First-principles data

According to HSE06 on r²SCAN+rVV10 geometries, a free-standing (100) film of 8 cation layers cut from tetragonal (P42/nmc) ZrO2 (indexed on a 3.6 × 3.6 × 5.2 Å cell, with 1 × (O replaced by NH) on each face per 37 Å² cell) (remark: not checked against measurements; it may have no barrier to the lower form; rough, as the bare film leaves this phase; only metastable) has a ΔE_rxn of the bare slab with NH₃, evolving H₂O, per O exchanged for NH (negative if exothermic) of 1.648 eV.
At the r²SCAN+rVV10 level, a free-standing (011) film of 8 cation layers cut from polar orthorhombic (Pca21) Hf0.5Zr0.5O2 (polar axis c, Hf and Zr in alternate planes, with 1 × (F⁻ added on the positive face and O replaced by F on the negative face) per 37 Å² cell) (remark: not checked against measurements; rough, as the bare film leaves this phase) shows an E(modified film + released H₂O) − E(bare film + consumed HF), per pair of charges added to the faces of -2.327 eV.
According to one-shot HSE06 on r²SCAN+rVV10 orbitals and geometries, a free-standing (011) film of 8 cation layers cut from polar orthorhombic (Pca21) HfO2 (polar axis c, with 1 × (O replaced by NH) on each face per 37 Å² cell) (remark: not checked against measurements; includes the effect of the field from its faces' net charge; it may have no barrier to the lower form; rough, as the bare film leaves this phase; only metastable) has a ΔE_rxn of the bare slab with NH₃, evolving H₂O, per O exchanged for NH (negative if exothermic) of 1.917 eV.
According to PBEsol on r²SCAN+rVV10 geometries, a free-standing (0001) film of 4 cation layers cut from wurtzite (P63mc) AlN (2×2 cell, with 1 × (N³⁻ added on the positive face and N³⁻ taken off on the negative face) per 33 Å² cell) (remark: not checked against measurements; unsure, as the film's gap is nearly or fully closed in r2SCAN+rVV10; rough, as the bare film leaves this phase) has a reaction energy per pair of charges placed on the surfaces, relative to the clean slab (negative if favourable) of 3.972 eV.
According to PBEsol on r²SCAN+rVV10 geometries, a free-standing wurtzite (P6_3mc) GaN(0001) slab with 2 cation layers (2×2 cell, with 1 × (N³⁻ added on the positive face and N³⁻ taken off on the negative face) per 35 Å² cell, faces named by its polarization as cut) (remark: not checked against measurements; the film left that phase as it relaxed, and what it became depends on the search; the phase may yet survive in DFT; rough, as the bare film leaves this phase) has a reaction energy per pair of charges placed on the surfaces, relative to the clean slab (negative if favourable) of 4.240 eV.
According to one-shot HSE06 on r²SCAN+rVV10 orbitals and geometries, a free-standing (0001) film of 6 cation layers cut from wurtzite (P63mc) ZnO (2×2 cell, with 2 × (F⁻ added on the positive face and H⁺ added on the negative face) per 36 Å² cell) (remark: not checked against measurements; rough, as the bare film leaves this phase) has a ΔE_rxn per pair of charges added to the faces (clean-slab reference, HF consumed, exothermic if negative) of -3.150 eV.